Computed values

Task: estimate the r2SCAN ΔSCF result for Au on Ge's site in diamond-cubic Ge [Fd-3m] (at the measured lattice, charge -1, atom: Ge with 3 Ge at 2.41 to 2.47 Å and 1 Au at 2.45 Å, 2.5 Å from the defect) (remark: such values missed their lab check; the ground state's spin is unsure; one k-point can split like atoms by about 0.3 eV).
Answer: Ge 2p initial-state CLS vs. defect-free bulk -0.26 eV